At the r2SCAN+rVV10 level, a single P adatom on uncoated TiN(100) shows a d_min(adatom–Ti) at the saddle point of the lowest-energy hopping path of 2.48 Å, a height h at the TS of the most favorable hop, above the top atom of the clean surface of 2.02 Å, a Bader charge at the transition state of the lowest-barrier hop of -0.74 e and a magnitude of the adatom's Hirshfeld spin moment at the transition state of the lowest-barrier hop of 0.69 μ_B. According to r2SCAN+rVV10, Ir/Ir(111), single adatom at an A-type step with alternating Ir and Ti edge atoms (remark: the added element's arrangement is assumed) has a distance to the nearest Ti atom at the step's foot of 2.52 Å, a Bader partial charge at the base of the step of -0.34 e and an absolute Hirshfeld spin magnetic moment at the base of the step of 0.00 μ_B. At the PBEsol level, an isolated C adatom on Ti(0001) (remark: the adatom is metastable, as it's lower once it enters or rearranges the surface; the program warned about an electronic state) shows a distance to the closest Ti atom at the energetically most favorable site of 1.96 Å, a perpendicular height over the clean surface's highest atom, in the most favorable site of 0.32 Å and a Hirshfeld spin moment (absolute value) of the adsorbed atom at its global-minimum adsorption site of 0.00 μ_B. According to PBEsol, an isolated Co adatom on one Ti layer pseudomorphic with Ta(110) (remark: functionals disagree on its spin; the added element's arrangement is assumed) has a d_min(adatom–Ti) at the saddle point of the lowest-energy hopping path of 2.18 Å, a height h at the TS of the most favorable hop, above the top atom of the clean surface of 1.58 Å, a Bader charge at the transition state of the lowest-barrier hop of -0.97 e and a magnitude of the adatom's Hirshfeld spin moment at the transition state of the lowest-barrier hop of 0.04 μ_B. At the r2SCAN+rVV10 level, the Ru monomer on Mo(110) with a quarter of the first-layer atoms replaced by Ti (remark: the added element's arrangement is assumed) shows a d_min(adatom–Ti) at the saddle point of the lowest-energy hopping path of 2.26 Å, a height h at the TS of the most favorable hop, above the top atom of the clean surface of 1.71 Å, a Bader charge at the transition state of the lowest-barrier hop of -0.72 e and a magnitude of the adatom's Hirshfeld spin moment at the transition state of the lowest-barrier hop of 0.00 μ_B.